| crystal | symmetry | case | method | remark | result |
|---|---|---|---|---|---|
| hafnium(IV) silicate | I41/amd, tetragonal | (H_i–Ti_Hf) defect complex, charge 0, spin 1/2, about C1 symmetry, nucleus: Ti with 8 O at 2.03 to 2.33 Å, part of the defect and with the most spin | HSE06 | transition-metal guests' couplings missed their lab check; much of the isotropic part may be the PAW potential's error; the orbital term is left out, and may be large | principal value of A(⁴⁷Ti) with the smallest magnitude 27.0 MHz; ⁴⁷Ti hyperfine matrix eigenvalue with the second-largest absolute value 29.8 MHz; largest-magnitude principal value of the ⁴⁷Ti hyperfine tensor 84.6 MHz; core correction A1c to the isotropic ⁴⁷Ti HFCC 64.1 MHz |
| a-Ga-Zn-O (cation ratio Ga:Zn = 1:2) | - | O atom (bonded to 1 Ga and 3 Zn; 2.88 Å from the defect) at interstitial H (charge -1; as H on metal; nearest metals Zn at 1.6 Å, Zn at 1.7 Å, Ga at 2.5 Å, Zn at 2.9 Å and Zn at 2.9 Å) | HSE06 on r2SCAN geometries | such values missed their lab check; a learned potential made the glass; usually not the lowest form at this charge; includes a lasting rearrangement of the glass | nuclear quadrupole coupling constant C_Q of ¹⁷O -2.88 MHz |
| a-In-Ga-O (cation ratio In:Ga = 3:1) | - | O atom (bonded to 4 In; to 2 In and 1 Ga without the defect; 2.61 Å from the defect) at interstitial H (charge -1; as H on metal; nearest metals Ga at 1.6 Å, In at 2.4 Å, In at 3.1 Å, In at 3.3 Å and Ga at 3.6 Å) | r²SCAN | not checked against measurements; a learned potential made the glass; usually not the lowest form at this charge; includes a lasting rearrangement of the glass; without the cell's charged background, about 0.2 eV higher per unit of positive charge; with the core hole its sign may differ | O 1s binding energy shift without final-state effects, relative to the O average in the defect-free film 0.19 eV; O 1s binding energy shift in the initial-state approximation, relative to the same atom without the defect 0.30 eV |
| GeSe (amorphous) | - | reaction Ge-Ge + H2S → Ge-SH + H-Ge of one molecule with one Ge-Ge bond, at one 2.59 Å bond picked for a low transition state, with the attacked Ge bonded to 3 Se and 1 Ge, and the leaving Ge to 2 Se and 2 Ge at angles of 95°, 100° and 168° to the bond, with the molecule beside it, before it reacts | r2SCAN+rVV10 | a learned potential made the glass | internuclear distance r(Ge–Ge), attacked atom to leaving atom 2.60 Å; distance from the molecule-derived S to the attacked Ge site 3.33 Å; distance between the S of the molecule and the transferred H 1.35 Å; interatomic distance between the departing Ge and the migrating H 3.12 Å |
| hafnium diboride | P6/mmm, hexagonal | C_i, under 1 bar each of CH4 and H2, if no compound forms | RPBE on rescaled r2SCAN geometries | not checked against measurements | log₁₀ solubility of C (C/host atomic ratio) at 100 °C -77.6; log₁₀ solubility of C (C/host atomic ratio) at 400 °C -40.7; log₁₀ solubility of C (C/host atomic ratio) at 800 °C -23.4 |
| Pca2_1 HfO2 (001) slab in vacuum (6 cation layers) | - | polar axis c, with 1 × (O replaced by 2 F) on each face per 26 Å² cell, faces named by its polarization as cut | r2SCAN on r2SCAN+rVV10 geometries | not checked against measurements; the film left that phase as it relaxed, and what it became depends on the search | slab excess energy over the bulk crystal and isolated HF and H2O at 0 K, divided by the combined area of both faces -0.180 J/m2; relative energy (references: monoclinic P21/c bulk, free HF and free H2O, 0 K) 12.6 meV per cation; vacuum level offset ΔE_vac (positive polar face minus negative polar face) 0.00 eV |
| elemental rhodium | Fm-3m, cubic | random distribution of Cl on the Rh sublattice, 2.9 per 100 lattice sites | PBEsol | - | electronic density of states at the Fermi energy, N(EF) 1.2 states/(eV atom) |
| Al3Ir | P63/mmc, hexagonal | substrate-free layer, 0.85 nm thick, parallel to the (11-20) plane, 4 atomic layers, 300 K, current along [1-100] | PBEsol on rescaled r2SCAN geometries | not checked against measurements | conductance per unit width in the ballistic limit 4.74 G₀/nm; conductance per unit cross-section in the ballistic limit 0.430 ×10¹⁵ S/m²; Sharvin conductance per unit area relative to the bulk value 1.63; electrical conductivity normalized to the bulk value for the same constant relaxation time 1.39 |
| Si(100)-(2×1), with one H on each dimer atom | - | reaction Si-H* + Mn(EtCp)2 → Si-Mn(EtCp)* + EtCpH (ligand exchange on a hydrogen-ended surface), 1.18 nm² cell | HSE06-D3(BJ)//r2SCAN+rVV10 | not checked against measurements; a higher saddle may lie on the way; a spin crossing wasn't calculated; its electronic state is in doubt; the gas's spin state is unsure; the path was followed in a higher electronic state; the saddle covers only a later part of the step | TS energy vs. separated reactants 0.91 eV |
| ruthenium monosilicide | Pm-3m, cubic | Nb_Ru | RPBE on r2SCAN geometries | not checked against measurements; may not be converged with the cell's size | dissolution energy of Nb with elemental bulk Nb and Ru as reference states 1.31 eV |
| clean ZrN(100) | - | etch step *Zr + *NH2 + HF(g) → *Zr-F + NH3(g) (HF turning NH2 into NH3; once the site has reacted with 2 HF), 1.36 nm² cell | rev-vdW-DF2//r2SCAN+rVV10 | not checked against measurements | forward activation barrier starting from the adsorbed reactant 0.33 eV; ETS relative to the separated reactants -0.47 eV; barrier for the reverse step, starting from the adsorbed products 1.55 eV |
| conversion of 5 gaseous Mo(C6H6)2 and 3 gaseous SiH4 into solid Mo5Si3, 10 gaseous C6H6 and 6 gaseous H2 | - | - | optB88-vdW//rev-vdW-DF2 | this method missed its lab check, putting depositions too far uphill | reaction energy without zero-point or thermal corrections -10.87 eV; ΔG_rxn (200 °C, each gas at 1 bar) -16.25 eV; ΔG_rxn (300 °C, each gas at 1 bar) -17.34 eV; ΔG_rxn (400 °C, each gas at 1 bar) -18.43 eV |
| bare Al(111) surface | - | N atom (bonded to O and N) of intact adsorbed N2O, coverage 0.91 per nm² | RPBE ΔSCF on r2SCAN+rVV10 geometries | not checked against measurements; at best metastable, as a reacted form is lower | core-level N 1s binding-energy shift (relative to N bonded to N and O in gaseous N2O, after adding the adsorbate-free surface's work function) -9.48 eV |
| Ge(110), with one H on each top Ge atom | - | etch step (*Ge)(*GeH)2Ge(NH2) + HF(g) → (*Ge)(*GeH)GeF(NH2) + *GeH2 (HF breaking the Ge-Ge chain bond), 1.36 nm² cell | HSE06-D3(BJ)//r2SCAN+rVV10 with a ωB97M-V cluster correction | r2SCAN+rVV10 missed its lab check on barriers | E(TS) − E(adsorbed reactants) 2.53 eV; ETS (relative to separated reactants) 1.97 eV; reverse barrier 1.21 eV |
| gallium monoarsenide | - | Ta_Ga, charge +1, spin 1/2, about D2d symmetry, nucleus: Ga with 4 As at 2.44 to 2.48 Å, 4.05 Å from the atom with the most spin, mean of 8 alike | HSE06 | - | Voronoi atomic spin population ρ 0.016 electrons; spin-up minus spin-down s occupation in the atom's PAW sphere 0.006 electrons; p-orbital spin population in the atom's PAW sphere 0.010 electrons |
| clean MgO(100) | - | F atom (in C4F5; bonded to C; F-C 1.31 Å; one of 2 alike) of reacted hexafluorobutadiene (split into C4F5 (on Mg and O) and F (on Mg)), coverage 0.71 per nm² | r2SCAN ΔSCF on r2SCAN+rVV10 geometries | not checked against measurements; other products may be lower | ΔEB(F 1s) relative to gas-phase C4F6, F bonded to C at 1.31 Å -1.59 eV; initial-state part of the F 1s shift (relative to F bonded to C in gaseous C4F6, F-C 1.31 Å) -0.88 eV; final-state (screening) part of the F 1s shift (relative to F bonded to C in gaseous C4F6, F-C 1.31 Å) -0.71 eV |
| bare monoclinic ZrO2(-111) | - | etch step *ZrF + HF(g) → *ZrF-F + H (on 1 O), where F is shared with Zr (HF splitting its H-F bond; once the site has reacted with 1 HF), 1.33 nm² cell | r2SCAN+rVV10 | - | zero-point vibrational energy correction to the adsorption energy before reaction 0.06 eV; zero-point energy correction to the reaction energy, from separated reactants to product 0.11 eV |
| VSi2 | P6222 | interstitial O, another low site, O next to 2 Si and 2 V, 1.66 Å from the nearest ideal Si site | r²SCAN | - | minimum O-Si distance 1.77 Å; minimum O-V distance 1.96 Å |
| bare Co(0001) surface | - | surface Co atom (bonded to 9 Co, and to Al of the adsorbate; level with the adsorbate-free surface's top heavy atom; one of 3 alike) beside the adsorbed product of the step AlMe* → Al* + Me* (earlier: AlMe3 monomer dissociates at its bond to Me, then the fragment gives Me to the face), coverage 1.19 per nm² | r2SCAN ΔSCF on r2SCAN+rVV10 geometries | its lab check passed, but had no case like this; its calibration, in a metal, may not carry over; the product may have lower forms; about the mean of a spin-split line | Co 2p3/2 BE (vs. EF, one-point calibration to experiment) 778.39 eV |
| the reaction Co(acac)2* → Co(acac)* + acac* on Co/Si-terminated CoSi(100) precovered with 10.2 H per nm² | - | 1.56 nm² cell, acac: acetylacetonate | harmonic transition-state theory on RPBE//rev-vdW-DF2 | DFT didn't follow the whole path; may be too fast, as any rise to the separated fragments isn't counted | log10 of the reactive uptake coefficient at 300 °C, excluding site blocking by the layer -27.3 |
| a-In-Ga-O (cation ratio In:Ga = 1:2) | - | O atom (bonded to 1 In and 2 Ga at 1.91 to 2.10 Å), defect-free, quenched sample 7 | LAK on r2SCAN geometries | such values missed their lab check; a learned potential made the glass | nuclear quadrupole coupling constant C_Q of ¹⁷O 5.13 MHz |
| Ru | P63/mmc | ordered alloy with Mo on 1 of 16 Ru sites, neutral Ru15Mo cell of symmetry P-6m2, in tension along [0001], other stresses relaxed | r²SCAN | not checked against measurements; earlier instabilities weren't tested; the pure host has one before its peak | ideal strength in tension (first peak of the true stress vs. strain curve) 44.3 GPa; engineering tensile strain at peak stress 11 %; ideal tensile strength change (σ_alloy − σ_host)/σ_host -2.6 % |
| gaseous ZnCl2(SMe2) | - | name: dichloro(dimethyl sulfide)zinc | G0W0@ωB97X-D3(BJ)//ωB97X-D3(BJ) | not checked against measurements | binding energy of occupied level 2, counted from the highest, with levels of like energy grouped 10.8 eV; binding energy of occupied level 3, counted from the highest, with levels of like energy grouped 11.3 eV; binding energy of occupied level 4, counted from the highest, with levels of like energy grouped 11.8 eV; binding energy of occupied level 5, counted from the highest, with levels of like energy grouped 12.5 eV; binding energy of occupied level 6, counted from the highest, with levels of like energy grouped 13.5 eV; binding energy of occupied level 7, counted from the highest, with levels of like energy grouped 14.1 eV |
| Zn2SnO4 (P4122) with Ga on 6.25% of the Zn sites (1.5×10²¹ cm⁻³) | - | periodic array of neutral dopants, site beside 6 O, at the undoped r2SCAN lattice, site symmetry 2, no spin-orbit coupling | HSE06 on r2SCAN geometries | this method missed its lab check; another form is close in energy, and other methods may prefer it | Fermi energy referenced to the VBM 4.476 eV; increase in the optical gap ΔEg,opt 1.248 eV; m*e,opt 0.442 mₑ; unscreened Drude plasma energy 2.19 eV |
| beta-trisilicon tetranitride | P63/m, hexagonal | Fe_i, in its lowest form at each charge | HSE06 | the supercell may bias an open shell's anisotropy; not checked against measurements | sensitivity of the defect formation energy to biaxial tensile strain in the (001) plane, charge state +1, electron chemical potential at the VBM -37 meV/%; first derivative of the defect formation energy with respect to tensile strain, [100] uniaxial stress, q = +1, Fermi level pinned at the top of the valence band -11 meV/% |
| Bi substituted at the W position in non-crystalline W36Si14N50 | - | mean over sites | PBEsol on r2SCAN geometries | not checked against measurements; a learned potential made the glass | energy of substitution with Bi and W chemical potentials taken from the bulk elements 2.49 eV |
| adsorbed CH2C(CH)CH2 → adsorbed CH2C(C)CH2 + adsorbed H on η2-CuAl(001) with Al/Cu termination, lattice axes labelled so that b < c < a | - | - | RPBE//rev-vdW-DF2 | not checked against measurements | reaction energy with each species adsorbed separately 0.70 eV |
| low-density amorphous InGaZnO4 (5.53 g/cm³) | - | O atom (neighbours Ga at 1.83 Å (which has 4 O), Ga at 1.83 Å (2 O), Zn at 2.00 Å (4 O); 2.89 Å from the defect) at an O vacancy holding one H (charge 0; as H on metal; the missing O was bonded to 1 Ga and 2 Zn; nearest metals Zn at 1.6 Å, Zn at 1.8 Å, Ga at 2.2 Å, Zn at 3.3 Å and Ga at 3.3 Å) | LAK on r2SCAN geometries | a learned potential made the glass; this form is never the stable one in HSE06 | s-like net spin within the atom's PAW radius 0.005 electrons; p-orbital spin population in the atom's PAW sphere 0.075 electrons |
| argutite (germanium(IV) oxide) | - | (H_i–Si_Ge) defect complex, charge +1, Cs symmetry, local vibrational mode: the 2nd highest of 4, a bend or wag of H across its bond to O | r²SCAN | - | proportion of the vibrational mode's kinetic energy localised on the hydrogen of the defect 0.96; tilt of the defect H atom's oscillation direction away from the c-axis 90 degrees |
| amorphous In-Zn oxide (In:Zn = 1:3) | - | hydroxyl's H at an O vacancy holding two H (charge +2) | LAK on r2SCAN geometries | such values missed their lab check, which had only other elements; a learned potential made the glass | arithmetic mean of the ²H C_Q magnitudes at 7 sites 0.247 MHz; lower end of the range of ²H C_Q magnitudes at 7 sites 0.168 MHz; max. absolute ²H QCC (C_Q, 7 sites) 0.296 MHz; SD (1σ) of abs(C_Q) for ²H over 7 sites 0.048 MHz |
| lone Zr adatom at a square-microfaceted A step on Pt(111) | - | - | transition-state theory on r2SCAN+rVV10 with PBEsol's prefactor | this method missed its lab check on barriers; the adatom is metastable, as it's lower once it enters or rearranges the surface; the slab's magnetism may be an artefact | ledge-diffusion hop rate per path along the step bottom at 25 °C 3.4 s⁻¹; ledge-diffusion hop rate per path along the step bottom at 100 °C 900 s⁻¹; ledge-diffusion hop rate per path along the step bottom at 250 °C 530000 s⁻¹; ledge-diffusion hop rate per path along the step bottom at 400 °C 1.8e+07 s⁻¹ |
| a Si dangling bond (backed by three N) with added SH near the interface of Si3N4 on the polar faces of GaN | - | 5.1 Å into the amorphous Si3N4 from interface 2, the N face, (000-1), of GaN against Si3N4 | HSE06 | one site in one model; the site was built around H, so may be tight; a lower structure may be missing; not checked against measurements | free-radical SH binding energy (positive for binding), total charge 0 unchanged 2.29 eV; energy released on binding a free SH radical, EF at the CBM of GaN 2.00 eV |